Calculated properties

* AlN, pair made of Al-site Li and N-site S, charge +1, spin 1, about Cs symmetry, nucleus: Al with 4 N at 1.88 to 1.90 Å, 4.62 Å from the atom with the most spin, mean of 2 alike: HSE06 (remark: the isotropic part lacks core polarization) isotropic ²⁷Al hyperfine coupling a 1.40 MHz, axial ²⁷Al hyperfine coupling b (A∥ = a + 2b) 0.48 MHz